hexagonal CaYPt4Sn2 in P-6m2, (11-20) surface plane, 4.5-Å-thick slab | HISS | electron work function: 3.82 eV
YZnSn2, (100) film, about 9 Å thick, with Ge for the outermost Sn | HSE06 | electron work function: 3.86 eV
Ta2WMn, film, in (100) orientation,, slab thickness ca. 9 Å, Miller indices {110} referred to the underlying cubic lattice | r2SCAN | electron work function: 4.76 eV
Ti3AsSe3 in P63/m, (0001) surface, 5.3 Å film | PBEsol | electron work function: 4.53 eV
cubic Co4GaSe8 in F-43m, (001) surface plane, 5.0-Å-thick slab | PBEsol | electron work function: 5.00 eV
Mg3Ni2In2 in R-3m, (11-20) surface, 11.2 Å film | BEEF-vdW | electron work function: 4.30 eV
LaHfGe3 in P63/mmc, (11-20) surface, 12.8 Å film | SOGGA | electron work function: 4.13 eV
orthorhombic WSnS3Se in Imm2, (110) surface plane, 10.2-Å-thick slab | mBEEF | electron work function: 5.78 eV
monoclinic TaMo2S3Se3 in Cm, isolated sheet, 2-layer slab | r²SCAN-L (remark: doubtful) | electron work function: 5.57 eV
tetragonal Sc3PdNi2 in P4/mmm, (110) surface plane, 6.7-Å-thick slab | r²SCAN+rVV10 | electron work function: 3.71 eV
tetragonal ScAlGe in P4/nmm, (100) surface plane, 3.9-Å-thick slab | PBEsol | electron work function: 4.01 eV
Y3PtPd2Sn3 in P-62m, (10-10) surface, 19.3 Å film | PBEsol | electron work function: 3.33 eV